Calculated properties

We ran HSE on Sc8Ge4TeSe3 [#166] and found that its theoretical bandgap energy is 0.0 eV.

We ran PBEsol+DMFT on MnFe3Co2Pd2 [#38] (at 15 gigapascals) and found that its largest long-lived d-shell local moment in the paramagnetic state is 2.301 μB and its highest instantaneous on-site magnetic moment of the d electrons is 2.901 μB.